Simulation summary

formula & symmetry & case & functional & remark & ΔE$_{sub}$ [eV] \\
\hline
rhombohedral Zr$_{2}$PS$_{2}$ & R$\bar{3}$m, #166 & C$_\text{S}$, 1 in 14 & SOGGA11 & doubtful: it includes the strain energy of another functional's geometry & 3.02 \\
rhombohedral InAlO$_{3}$ & R3, #146 & Sn$_\text{Al}$ (site 2 of 2), 1 in 8 & BEEF-vdW & doubtful: the cell isn't fully relaxed & 4.83 \\
hexagonal Ca$_{2}$PtGe$_{3}$ & P6/mmm, #191 & Si$_\text{Ge}$, 1 in 12 & DFT-HSE06 & doubtful: it includes the strain energy of another functional's geometry & -0.05 \\
orthorhombic dilithium metasilicate (Li$_{2}$SiO$_{3}$) & Cmc2$_{1}$, #36 & Al$_\text{Si}$, 1 in 6 & PET-OMat-S+D3(BJ) (machine-learned potential) & - & 2.28 \\
monoclinic Ca$_{2}$Sn$_{3}$O$_{8}$ & C2/m, #12 & Ga$_\text{Sn}$ (site 1 of 2), 1 in 6 & DFT-r2SCAN & - & 1.83 \\
Cu4O3 & I41/amd & W substituting for Cu (4-fold site), 1 in 16 & BEEF-vdW & doubtful: it includes the strain energy of another functional's geometry & -0.91 \\
trigonal ordered Cd$_{0.125}$Hg$_{0.375}$Zn$_{0.5}$S & P3m1, #156 & Al$_\text{Zn}$ (site 2 of 4), 1 in 12 & DFT-HSE06 & doubtful: it includes the strain energy of another functional's geometry & 0.62 \\
tetragonal Y$_{2}$BiO$_{2}$ & I4/mmm, #139 & Cl$_\text{O}$, 1 in 10 & DFT-r2SCAN & - & 4.22 \\
hexagonal Ti$_{2}$AlN & P6$_{3}$/mmc, #194 & Cr$_\text{Ti}$, 1 in 16 & PET-OMat-S (machine-learned potential) & - & 1.66 \\
LiMnSb & P4/nmm & S substituting for Sb, 1 in 8 & SOGGA & doubtful: it includes the strain energy of another functional's geometry & -1.03 \\
HfNbSn2S8 & P3m1 & V substituting for Sn (site 2 of 2), 1 in 6 & TM & doubtful: it includes the strain energy of another functional's geometry & -0.54 \\
monoclinic Sr$_{3}$Cu$_{9}$Al$_{2}$ & C2/m, #12 & Ni$_\text{Cu}$ (4-fold site), 1 in 18 & DFT-PBEsol & - & -0.14 \\
monoclinic In$_{3}$Al$_{3}$As$_{4}$Sb$_{2}$ & Cm, #8 & Pb$_\text{In}$ (next to 2 As and 2 Sb), 1 in 9 & DFT-HSE06 & doubtful: it includes the strain energy of another functional's geometry & 1.53 \\
orthorhombic ordered Ge$_{0.5}$Si$_{0.5}$O$_{2}$ & Cmmm, #65 & P$_\text{O}$ (next to 2 Ge and 1 Si), 1 in 32 & DFT-r2SCAN & - & 8.97 \\
La3Te4 & I-43d & Se substituting for Te, 1 in 16 & DFT-PBEsol & - & -0.55 \\
MoPt2-type WPt$_{2}$ & - & Ag$_\text{W}$, 1 in 9 & r²SCAN+rVV10 & doubtful & 1.74 \\
In3As2Sb & P63mc & Si substituting for As (site 1 of 2), 1 in 12 & DFT-r2SCAN & - & 1.47 \\
orthorhombic LaAuS$_{2}$ & Pbcm, #57 & As$_\text{S}$ (5-fold site), 1 in 16 & PBEsol+D3(BJ) & doubtful: it includes the strain energy of another functional's geometry & 2.94 \\
trigonal La$_{3}$BiSe$_{2}$ & P$\bar{3}$m1, #164 & S$_\text{Se}$, 1 in 8 & DFT-PBEsol & - & -0.32 \\
monoclinic TiPd$_{7}$ & C2/m, #12 & Cd$_\text{Pd}$ (next to 12 Pd), 1 in 28 & DFT-r2SCAN & - & -0.91 \\
tetragonal BaPt$_{2}$Cd$_{4}$ & P4$_{2}$/mnm, #136 & Zn$_\text{Cd}$, 1 in 16 & DFT (LDA) & doubtful: it includes the strain energy of another functional's geometry & 0.07 \\
trigonal Ca$_{2}$Pd$_{6}$As$_{3}$ & P31m, #157 & Sc$_\text{Ca}$, 1 in 6 & DFT-HSE06 & - & 0.27 \\
monoclinic FePd$_{2}$Ni$_{7}$ & P2/m, #10 & Cu$_\text{Pd}$, 1 in 6 & DFT-PBEsol & - & -0.14 \\
tetragonal CoPtNi$_{2}$Al$_{2}$ & P4mm, #99 & Cu$_\text{Co}$, 1 in 4 & MACE-MPA-0 (machine-learned potential) & - & 0.13 \\